[r2SCAN meta-GGA] TaIrNiZn (I4̄m2, #119): DOS within ~0.2 eV of E_F = 0.301 states/eV per atom, Fermi velocity averaged over the Fermi surface = 2.349 10⁵ m/s
[r2SCAN meta-GGA] La3Y5S8 (R-3m), neutral S vacancy (next to 3 La and 3 Y), 32-atom cell: DOS within ~0.4 eV of E_F = 0.486 states/eV per atom